Computed values

With r²SCAN+rVV10//rev-vdW-DF2, we obtain for Ti(N(CH3)2)3 adsorbed on N/Ti-terminated TiN(100) (remark: the same calculation in rev-vdW-DF2 missed its lab check) a formation energy referenced to solid Ti and gas-phase CH₄, NH₃ and H₂ of 2.58 eV.
With RPBE//rev-vdW-DF2, we obtain for MoCl on the Si-terminated (110) surface of Mo₅Si₃ (remark: the same calculation in rev-vdW-DF2 missed its lab check) a formation energy with Mo(s), HCl(g) and H₂(g) as reference states of -0.54 eV.
With r²SCAN+rVV10, we obtain for V_O near the interface of amorphous HfO₂ deposited on monolayer WS₂ (5.2 Å into the amorphous HfO2 from interface 1, at a site bonded to 4 Hf, Fermi level at the VBM of monolayer WS2, against O2 molecules) (remark: one site in one model; not checked against measurements) a formation energy, charge state +1 of 4.52 eV and a formation energy, charge state 0 of 6.40 eV.
Calculations on atomic O adsorbed on Mo(110) precovered with 3.6 Br per nm² (1.12 nm² cell) with r²SCAN+rVV10//rev-vdW-DF2 (remark: the same calculation in rev-vdW-DF2 missed its lab check on clean surfaces) yield a formation energy (reference species: H₂O(g), H₂(g)) of -1.82 eV and a change in adsorption energy relative to the clean surface (positive = weaker binding) of 0.09 eV.
With DD-PBE0, we obtain for a water interstitial (H2O or 2 OH) in a-InGaZnO₄ (low density, 5.53 g cm⁻³) (mean over sites beside voids, Fermi level at the conduction band minimum, against water vapour) (remark: a learned potential made the glass; not checked against measurements, and a related check on crystals missed; without dispersion) a formation energy (charge 0, as two hydroxyls) of -1.12 eV and a formation energy (charge 0, as a whole molecule) of -0.73 eV.
With rev-vdW-DF2, we obtain for adsorbed AlH₂ on Al-terminated θ-CuAl₂(001) (remark: this method missed its lab check) a ΔE_form with Al(s) and H₂(g) as reference states of -0.33 eV.
Calculations on O vacancy near the amorphous Al₂O₃/amorphous InGaZnO₄ interface (3.2 Å into the amorphous Al2O3 from interface 1, at a site bonded to 4 Al, Fermi level at the VBM of amorphous InGaZnO4, against O2 molecules) with r2SCAN (remark: one site in one model; not checked against measurements) yield a formation energy, charge state 0 of 6.93 eV.
Calculations on an O vacancy near the interface of HfO2/SiO2 on Si(001) (1.6 Å into the amorphous HfO2 from interface 2, the first interface of SiO2 with HfO2, at a site bonded to 3 Hf, Fermi level at the VBM of Si, against O2 molecules) with HISS (remark: one site in one model; not checked against measurements) yield a formation energy, charge state +1 of 4.22 eV and a formation energy, charge state -1 of 8.10 eV.
With r²SCAN+rVV10//rev-vdW-DF2, we obtain for Mo(cyclo[CCHCHCHCH]) adsorbed on Mo/N-terminated β-Mo2N(001) (remark: the same calculation in rev-vdW-DF2 missed its lab check) a formation energy with Mo(s), CH₄(g) and H₂(g) as reference states of 6.23 eV.
Calculations on a-InGaZnO (In:Ga:Zn = 1:3:2) with one O atom replaced by F (at an O site originally bonded to Ga at 1.85 Å, Ga at 1.87 Å, Ga at 1.89 Å, Fermi level at the conduction band minimum, against ½F2 and ½O2) with DD-PBE0 (remark: a learned potential made the glass; not checked against measurements; one site in one model) yield a formation energy of the defect in the +1 charge state of 1.62 eV.
With HISS, we obtain for an O vacancy near the interface of amorphous SiO2 on amorphous InGaZnO4 (0.1 Å into the amorphous SiO2 from interface 2, at a site bonded to 2 In + 1 Si, Fermi level at the VBM of amorphous InGaZnO4, against O2 molecules) (remark: one site in one model; a nearby site is lower; a lower state of another sort isn't counted; not checked against measurements) a formation energy, charge state +2 of -0.15 eV.
Calculations on O interstitial in an amorphous In-Zn mixed oxide (In:Zn = 5:1 by moles of metal) (at a site where it rests at charge 0 as a peroxide ion, with O bonded to Zn at 1.98 Å, Zn at 2.05 Å, In at 2.22 Å, and O bonded to Zn at 2.01 Å, In at 2.42 Å, In at 2.44 Å, Fermi level at the conduction band minimum, against ½O2) with HSE06 (remark: a learned potential made the glass; not checked against measurements, and a related check on crystals missed; one site in one model; includes a lasting rearrangement of the glass) yield a formation energy of the defect in the -2 charge state of -0.17 eV.
Calculations on CCHCHCC/CoAl(110) with mixed Al/Co termination with RPBE//rev-vdW-DF2 (remark: the same calculation in rev-vdW-DF2 missed its lab check) yield a formation energy (reference species: CH₄(g), H₂(g)) of 7.22 eV.
Calculations on amorphous indium zinc oxide (1:1 In:Zn) with one O replaced by Cl (at an O site originally bonded to In at 2.08 Å, In at 2.12 Å, In at 2.15 Å, Fermi level at the conduction band minimum, against ½Cl2 and ½O2) with HSE06 (remark: a learned potential made the glass; not checked against measurements; one site in one model; may include the glass's own relaxation) yield a formation energy of the defect in the -1 charge state of 2.43 eV.
With HISS, we obtain for interstitial oxygen in amorphous Ga₂O₃ (at a site where it rests at charge 0 as a peroxide ion, with O bonded to Ga at 1.89 Å, Ga at 2.02 Å, and O bonded to Ga at 1.88 Å, Ga at 2.05 Å, Fermi level at the conduction band minimum, against ½O2) (remark: a learned potential made the glass; not checked against measurements, and a related check on crystals missed; a single hole may be bound too weakly; one site in one model) a formation energy of the defect in the -1 charge state of -0.15 eV.
Calculations on Ir(cyclo[CCHCHCHCH])* on Ir(211) with r²SCAN+rVV10//rev-vdW-DF2 (remark: the same calculation in rev-vdW-DF2 missed its lab check) yield a formation energy with Ir(s), CH₄(g) and H₂(g) as reference states of 4.71 eV.